Formula	Case	Functional	Remark	O 1s binding energy shift without final-state effects, relative to the O average in the defect-free film [eV]	Initial-state ΔBE(O 1s) vs. the same atom without the defect [eV]
amorphous InGaZnO₄ generated with a cooling rate of 270 K/ps	O atom (bonded to 2 Ga and 1 Zn; 2.54 Å from the defect) at interstitial H (charge -1; as a hydroxyl; nearest metals Zn at 2.5 Å, In at 2.7 Å, Ga at 2.9 Å, In at 3.0 Å and In at 3.0 Å)	DFT (r2SCAN)	not checked against measurements; a learned potential made the glass; it may ionize in a larger cell; metals trap two of the electrons, and in HSE06 such forms are almost never as stable as charge +1; without the cell's charged background, about 0.2 eV higher per unit of positive charge; with the core hole its sign may differ	0.34	0.06